Simulation summary

hexagonal hafnium oxide (HfO) in P-62m, #189 by r2SCAN → density of states within about 0.2 eV of the Fermi energy 0.024 states/eV per atom
orthorhombic Y-Ni-In compound Y2Ni2In in Immm, #71 by LDA → density of states within about 0.2 eV of the Fermi energy 0.755 states/eV per atom
Pd4AuIn in C2/m, +1.6% biaxial strain in the (001) plane by TM → density of states within about 0.2 eV of the Fermi energy 0.496 states/eV per atom
tetragonal Zn-Y-Pd compound ZnY2Pd3 in P4/mmm, #123 by SG4 (remark: doubtful: the k-mesh, or the interpolation on it, may be too coarse) → density of states within about 0.2 eV of the Fermi energy 0.496 states/eV per atom
rhombohedral V3Al2C2N3 in R3m, #160 by TASK → density of states within about 0.2 eV of the Fermi energy 0.363 states/eV per atom
tetragonal platinum silver selenide (Pt5AgSe) in P4/mmm, #123 by SG4 → density of states within about 0.2 eV of the Fermi energy 0.572 states/eV per atom
La2Ir4GeSi3 in P-4m2, -1.2% biaxial strain in the (001) plane by r2SCAN (remark: doubtful) → density of states within about 0.2 eV of the Fermi energy 0.537 states/eV per atom
rhombohedral lead selenide (Pb2Se3) in R-3c, #167, +1% biaxial strain in the (0001) plane by TPSS → density of states within about 0.2 eV of the Fermi energy 0.843 states/eV per atom